First-principles data

Compound, System, Method, Remark, Result
amorphous SiO_x (x = 1.75) in a supercell of composition Si40O70, "one H2 molecule, single-cell bottleneck in a ring containing 7 silicon and 6 oxygen atoms, center-to-nearest-atom distance 2.45 Å in the pristine glass, closest approach 2.58 Å between H and O, evaluated at the transition state", r²SCAN+rVV10, the glass is a bond-switching model, highest harmonic vibrational wavenumber of the guest in the rigid glass 4440 cm⁻¹; harmonic wavenumber ν̃ of the 2nd highest guest mode in a rigid glass matrix 570 cm⁻¹; 3rd highest harmonic frequency of the guest (host atoms fixed) 350 cm⁻¹; 4th highest harmonic vibrational wavenumber of the guest in the rigid glass 240 cm⁻¹; 5th highest harmonic vibrational wavenumber of the guest in the rigid glass 150 cm⁻¹
C-type yttria, "Cl_O center, in the q = +1 charge state", r2SCAN, such values missed their lab check, initial-state O 1s core-level binding energy shift relative to the pristine crystal for an atom 3.5 Å from the defect center 0.30 eV; initial-state O 1s core-level binding energy shift relative to the pristine crystal for an atom 3.6 Å from the defect center 0.29 eV; O 1s binding-energy shift from the defect-free crystal in the initial-state approximation (average of 2 atoms 3.7 Å from the defect center) 0.30 eV; initial-state O 1s core-level binding energy shift relative to the pristine crystal for an atom 4.4 Å from the defect center 0.40 eV; initial-state O 1s core-level binding energy shift relative to the pristine crystal for an atom 4.6 Å from the defect center 0.42 eV; initial-state O 1s core-level binding energy shift relative to the pristine crystal for an atom 4.7 Å from the defect center 0.48 eV